Computed values

Compound	Symmetry	Functional	ΔE_mix vs. C2/m GeAsSe and C2/m GePSe [meV atom⁻¹]
Ge4As3PSe4	P1, triclinic	HSE06+D3(BJ)	3.285